PET-MAD-S 1.6 (machine-learned potential) predicts that CaTiF₆ (calcium fluorotitanate) (No. 225) (+2% isotropic strain within the (001) plane) has an E(ε) − E(0) of 7.303 meV per atom and an average in-plane stress (σ_xx + σ_yy)/2 (tensile > 0) of 3.132 GPa.
BEEF-vdW gives Ta8SeS3 (I4mm) a cell volume per atom of 18 Å³/atom.
WC predicts that Ti5MoFe6 (Immm) (+3.6% uniaxial strain along [100]) has a magnetization M of 0.1 μB/atom.
BEEF-vdW gives Ta₆MoW₄Co (No. 44) a calculated band gap of 0.0 eV.
OFR2 gives Ta₃Mn₂Pd (No. 123) a calculated band gap of 0.0 eV.
DFT-LDA gives MnB₄ (manganese tetraboride) (No. 71) (+2.4% isotropic strain within the (100) plane) a magnetization M of 0.1 μB/atom.
HSE06+D3 gives HfZr₂S₅Te (No. 1) (P1 configuration, 67% heteroatomic pairs) a calculated band gap of 1.4 eV.
PET-OMat-S (machine-learned potential) predicts that In₃Ga₃Al₄P₆As₄ (No. 8) has a cell volume per atom of 24 Å³/atom.
LMBJ predicts that CsAgF₆ (No. 148) (remark: doubtful) has an electron effective mass m* of 7.73 m_0.
evGW@r2SCAN predicts that ScAgSe₂ (No. 19) has a calculated band gap of 2.2 eV.
HSE06 hybrid DFT gives Ag2HfSeO6 (Fm-3m) (remark: doubtful: two programs disagree under PBEsol) an enthalpy of formation of -1.2 eV/atom.
DFT (PBEsol) predicts that BaZn2P2 (P-3m1) has a mass per unit volume of 5.130 g/cm³, a ⟨d_NN⟩ of 2.597 Å, a length of lattice vector a of 4.100 Å, a length of lattice vector c of 7.340 Å and a mean distance d_avg of the 4 nearest atoms from the P site of 2.464 Å.
r2SCAN+D3(BJ) gives InGa5Te3Se3 (Cm) (+1% biaxial strain in the (001) plane) a maximum distance from Te to its first-shell neighbors of 2.824 Å and a (001) out-of-plane strain of -0.175 %.
HSE06+D3(BJ) predicts that C12H14Cl4N4O2Pt (P-1) (at 3 GPa) has a calculated E_g (direct) of 2.784 eV.
PET-OMat-S (machine-learned potential) gives Ca₂CoZn₂ (No. 71) a B_0 of 45 GPa.
MACE-MPA-0+D3(BJ) (machine-learned potential) gives Cd₂SiGeO₆ (No. 148) (R-3 configuration, 100% heteroatomic pairs) an enthalpy of formation of -1.9 eV/atom.